First-principles data

When titanium cobalt germanide (TiCoGe) (P-62m) is calculated with PBE, the calculated band gap is 0.00 eV. We ran DD-r²SCANH with spin-orbit coupling on Cu2ZnSiS4 (CZSiS) (Pmn2_1) and found that its calculated band gap is 2.87 eV. When it is measured, the band gap is 3.25 eV (orthorhombic, wurtzite-derived). We ran HSE06 on BaSrHf2O6 (I-42m) and found that its calculated band gap is 5.50 eV. When Tl3Cu8S8 (I4/mmm) is calculated with r²SCAN+rVV10, the calculated band gap is 0.00 eV.